Computed values

Task: estimate the LDA result for rutile TiO2 with 1 Al for Ti and 1 P for Ti in 8 formula units (lowest arrangement found, stress-free, space group P1, the ideal rutile cell's axes a ≤ b) (remark: not checked against measurements).
Answer: a 4.519 Å, unit-cell dimension b 4.571 Å, lattice parameter c 2.903 Å, formula-unit volume 29.96 Å^3 and max. cell-angle deviation from 90° 1.6 deg

Task: estimate the r²SCAN+rVV10 result for Ca-doped polar orthorhombic HfO₂ (Pca2₁) with Ca on 3.12% of cation sites and charge-compensating vacancies on 1.56% of O sites ((001) film, +3% biaxial strain, one Hf₃₁CaO₆₃ SQS) (remark: not checked against measurements).
Answer: lattice constant a 5.392 Å, cell length b 5.172 Å and lattice constant c 4.983 Å

Q: What does PBEsol give for zinc blende GaN with Si on 6.25% of the cation sites and compensating vacancies on 2.08% of the cation sites (stress-free, one quasi-random Ga44Si3N48 cell) (remark: not checked against measurements)?
A: The lattice constant a is 4.476 Å.

Task: estimate the PBEsol result for layered hexagonal (held flat) ZnO with Mg on 25% of the cation sites, with the dopants filling whole columns along c (stress-free, Zn36Mg12O48 cell) (remark: not checked against measurements).
Answer: lattice constant a 3.443 Å and lattice constant c 4.373 Å

Q: What does r2SCAN give for wurtzite Al0.75Sc0.25N with Zr on 6.25% of the cation sites and compensating vacancies on 2.08% of the cation sites ((0001) film at -2% biaxial strain, one quasi-random Al32Sc12Zr3N48 cell) (remark: not checked against measurements)?
A: The lattice constant a is 3.213 Å and the lattice constant c is 5.058 Å.

Q: What does LDA give for zinc blende Al0.83Sc0.17N with Lu on 16.7% of the cation sites (stress-free, one quasi-random Al32Sc8Lu8N48 cell) (remark: not checked against measurements)?
A: The lattice constant a is 4.533 Å.

Experimentally, NiAs (P63/mmc) has a = 3.6, c = 5 Å (NiAs type).
Q: What does RPBE give for nickeline (NiAs) (P63/mmc) (remark: the lattice has imaginary phonons at 295 K in one or more functionals)?
A: The a is 3.6776 Å and the lattice parameter c is 5.0856 Å.

Experiment gives LiNbO3 (R3c) a = 5.15, c = 13.86 Å (hexagonal, single crystal).
Q: What does PBEsol give for LiNbO3 (R3c) (LiNbO3-type structure)?
A: The a is 5.135 Å and the lattice parameter c is 13.827 Å.

Q: What does LDA give for cubic zinc-blende GaN with 8.33% of the cations substituted by Ca and 8.33% by Ti (cell and ions relaxed to zero stress, single Ga₄₀Ca₄Ti₄N₄₈ SQS cell) (remark: not checked against measurements)?
A: The lattice constant a is 4.520 Å.

Task: estimate the r2SCAN result for Mg/O co-substituted wurtzite Al₀.₇₅Sc₀.₂₅N (4.17% of cation sites Mg, 4.17% of anion sites O) (cell and ions relaxed to zero stress, single Al₃₄Sc₁₂Mg₂N₄₆O₂ SQS cell) (remark: not checked against measurements).
Answer: lattice constant a 3.230 Å and lattice constant c 5.018 Å

Q: What does LDA give for cubic zinc-blende AlN with 33.3% of the cations substituted by Mg and 16.7% by V (cell and ions relaxed to zero stress, single Al₂₄Mg₁₆V₈N₄₈ SQS cell) (remark: not checked against measurements)?
A: The lattice constant a is 4.455 Å.

Q: What does LDA give for layered hexagonal (held flat) GaN with B on 8.33% of the cation sites (clamped to the wurtzite phase's (0001) plane at +2% biaxial strain, one quasi-random Ga44B4N48 cell) (remark: not checked against measurements)?
A: The lattice constant a is 3.163 Å and the lattice constant c is 4.952 Å.